When F_O in a-InGaZnO4 (oxygen site, original nearest neighbors: Zn 1.97 Å, In 2.06 Å, In 2.20 Å, In 2.21 Å) is calculated with HISS (remark: a learned potential made the glass; not checked against measurements; one site in one model), the Fermi level, counted upwards from the conduction band minimum, at which the ion takes two electrons and parts into a neutral O vacancy and a distant ion (charge +1) is -0.27 eV.